Calculated properties

| compound | space group | system | functional | remark | result |
|---|---|---|---|---|---|
| ordered MoS$_{1.5}$Se$_{0.5}$ | P3m1 | neutral S-on-Mo antisite (next to 6 S), relative to the pure elements, supercell of 24 atoms | LDA | doubtful: it includes the strain energy of another functional's geometry | formation energy 6.2 eV |
| (001) AgAl$_{3}$ surface | C2/m | d$_{slab}$ = 14.9 Å | vdW-DF-cx | doubtful | density of states within about 0.2 eV of the Fermi level 0.363 states/eV per atom |
| β-Sn | I41/amd | Al substituting for Sn, 3.12% Al | r2SCAN+rVV10 | - | density of states within about 0.4 eV of the Fermi level 0.472 states/eV per atom |
| (10-10) α-gallium nitride surface | - | d$_{slab}$ = 11.0 Å | PET-OMAD-S (machine-learned potential) | - | surface energy 1.7 J/m² |